First-principles data

When CdNaSb (Pnma) (temperature: 600) is calculated with a constant relaxation time in r²SCAN with spin-orbit coupling, the undoped Seebeck coefficient at 600 K is -188 μV K⁻¹.

We ran a constant relaxation time in r²SCAN with spin-orbit coupling on As2Te2S (R-3m) (temperature: 600) and found that its undoped Seebeck coefficient at 600 K is -60 μV K⁻¹.

We ran a constant relaxation time in r²SCAN with spin-orbit coupling on Li4CaBi2 (R-3m) (temperature: 600) and found that its undoped Seebeck coefficient at 600 K is -3 μV K⁻¹.

When BiTeI (P3m1) (temperature: 600, bands: hse06) is calculated with Boltzmann transport at a constant relaxation time (r²SCAN's bands fitted to HSE06's, with spin-orbit coupling), the undoped Seebeck coefficient at 600 K is -94 μV K⁻¹.

We ran a constant relaxation time in r²SCAN with spin-orbit coupling on PdBr2 (Pnnm) (temperature: 600) and found that its undoped Seebeck coefficient at 600 K is -110 μV K⁻¹.

When Bi2SrLi4 (P6_3/mmc) (temperature: 600, bands: hse06) is calculated with Boltzmann transport at a constant relaxation time (r²SCAN's bands fitted to HSE06's, with spin-orbit coupling), the undoped Seebeck coefficient at 600 K is 50 μV K⁻¹.